Within r2SCAN, HfZrTi2Si8 in No. 25 is found to have a lattice parameter along the a axis of 3.599 angstrom, a cell length b of 3.616 angstrom and a cell length c of 14.12 angstrom.
Within r2SCAN, bismuth at the strontium position in tetragonal SrTiO3 (1 of 8 replaced) is found to have a substitutional energy of 6.20 eV.
TaMnRuGa in No. 216 was studied in PBEsol, where its second-order elastic constant C12 equals 188.8 GPa, its second-order elastic constant C44 equals 129.8 GPa, its maximum spin magnetic moment on a single atom equals 0.909 Bohr magnetons, its Poisson's ratio νH in the Hill approximation equals 0.308, its speed of sound (longitudinal, polycrystalline) equals 5.594 km/s and its polycrystalline shear wave velocity equals 2.949 km/s.
Within PBEsol, the (100) surface of BaMgBiF in P4/nmm (7.0 Å film) is found to have a CBM depth below vacuum of 2.83 eV.
The (11-20) face of MgHg3S3Se in No. 160 (film 4.2 angstroms in thickness) was studied in HSE06, where its calculated smallest valence-to-conduction band gap at the same k-point equals 2.461 eV.
A neutral Na vacancy in Na2PdH4 in I4/mmm (28-atom cell, from the pure elements) was studied in SCAN (remark: doubtful: it includes the strain energy of another functional's geometry), where its formation enthalpy equals 4.00 eV.
Neutral carbon in an interstitial position in ZrMnPt2 in No. 123 (32-site supercell, all Δμ = 0 relative to the elemental phases) was studied in r2SCAN, where its formation enthalpy equals 1.69 eV.
The (001) face of BiF2Cl in No. 63 (film 14.3 angstroms in thickness) was studied in vdW-DF3-opt1 (remark: doubtful: it includes the strain energy of another functional's geometry), where its E_surf equals 0.45 J m-2.
Within PBEsol, niobium at the tantalum position (12-fold site) in Ta3B4 in No. 71 (1 of 15 replaced) is found to have a substitutional energy of -0.15 eV.
Manganese at the germanium position (site 1 of 2) in GeS2 in No. 43 (1 of 12 replaced) was studied in GAM (remark: doubtful: it includes the strain energy of another functional's geometry), where its substitutional energy equals 1.16 eV.
Sn3Bi12S19Cl2 in P31m (far pair) was studied in MACE-MPA-0 (machine-learned potential) (remark: doubtful: it includes the strain energy of another functional's geometry), where its pair interaction energy E_int (negative values indicate attraction) equals 0.137 eV.
Within r2SCAN+rVV10, a neutral O vacancy (next to 1 Nb and 1 W) in VNbW2O10 in P4mm (28-atom cell) is found to have a M_tot per cell of 2 Bohr magnetons and a maximum spin magnetic moment on a single atom of 0.702 Bohr magnetons.
ThOsSi3 in I4mm was studied in PBEsol, where its density of electronic states g(E) within roughly 0.2 eV on either side of the Fermi level equals 0.379 states/eV per atom.
Lead at the germanium position (site 2 of 2) in Ge2Si5C5Sn2 in No. 160 (1 of 6 replaced) was studied in HSE06, where its density of electronic states g(E) within roughly 0.4 eV on either side of the Fermi level equals 0.123 states/eV per atom.
The (110) face of Cs2NaTiF6 in No. 225 (film 12.3 angstroms in thickness) was studied in r2SCAN, where its maximum spin magnetic moment on a single atom equals 0.770 Bohr magnetons.
Bismuth at the lead position in PbO in No. 87 (1 of 12 replaced) was studied in HSE06 (remark: doubtful: it includes the strain energy of another functional's geometry), where its substitutional energy equals 1.24 eV.
Within r2SCAN, Cu substituting for Zn in La6CoZn2 in P-62m (1 in 6) is found to have a substitutional energy of 0.46 eV.
A neutral phosphorus vacancy (4-fold site) in Ca2ScPt7P3 in No. 119 (26-site supercell, all Δμ = 0 relative to the elemental phases) was studied in r2SCAN+SOC (remark: doubtful: it includes the strain energy of another functional's geometry), where its formation enthalpy equals 3.52 eV.
A (110) film of MgY2Sc (about 7 Å thick) was studied in PBEsol, where its lattice parameter along the a axis equals 4.966 angstrom, its cell length b equals 8.799 angstrom, its mean nearest-neighbor separation equals 3.189 angstrom and its thickness between the outermost atoms equals 4.829 angstrom.
Within r2SCAN+D3(BJ), mercury at the indium position (4-fold site) in ordered In1.5Al0.5Se3 in No. 8 (1 of 12 replaced) is found to have a substitutional energy of 2.07 eV.
Within r2SCAN, the (10-10) face of Sr6Pt2Au in No. 162 (film 12.9 angstroms in thickness) is found to have an E_surf of 0.66 J m-2.
Rubidium at the cesium position (18-fold site) in Cs2PdBi2 in No. 15 (1 of 12 replaced) was studied in r2SCAN, where its lattice parameter along the a axis equals 7.728 angstrom, its cell length b equals 15.34 angstrom, its cell length c equals 7.005 angstrom, its ⟨dNN⟩ (dopant site, 18-fold coordination) equals 4.413 angstrom and its atomic volume change ΔΩ/Ω0 equals -0.556 %.
A neutral germanium vacancy (site 1 of 4) in GeSiC in No. 1 (48-site supercell, all Δμ = 0 relative to the elemental phases) was studied in LDA (remark: doubtful: it includes the strain energy of another functional's geometry), where its formation enthalpy equals -0.17 eV.
Within HSE06, Mg3Cd3STe5 in P3m1 is found to have a calculated widest band gap in the vicinity of the Fermi level of 1.445 eV and a calculated energy separation between the highest filled and lowest empty states of 1.445 eV.